Computed values

PET-OMAD-S (machine-learned potential) gives CdHgS2 (P3m1) a direction-averaged lattice contribution to the thermal conductivity at 300 K of 2.182 W m-1 K-1, an in-plane (⊥ c) lattice thermal conductivity at 300 K of 2.348 W m-1 K-1, a lattice thermal conductivity κ$_{L}$ along c at 300 K of 1.851 W m-1 K-1 and an average lattice thermal conductivity of the isotopically pure crystal at 300 K of 2.211 W m-1 K-1.